Simulation summary

## α-cristobalite SiO2(101) slab with single (Q3) silanols at a coverage of 4.9 nm⁻², O atom (in C6H17HfN2O2; bonded to O and Hf) of the adsorbed product of the step O-Hf(NEtMe)3* + H2O2 → O-Hf(NEtMe)2(OOH)* + HNEtMe (earlier: Hf(NEtMe)4 binds at O-H and loses NEtMe as HNEtMe), coverage 0.61 per nm²
PBEsol ΔSCF on r2SCAN+rVV10 geometries results
remark: its lab check passed, but had no case like this; the product may have lower forms; less sure, as electrons probably drifted into a level that the hole pulls down
O 1s core ionization energy (relative to the vacuum level of the surface with no adsorbate, calibrated using one experimental peak): 537.50 eV
O 1s BE shift from the substrate signal: -0.45 eV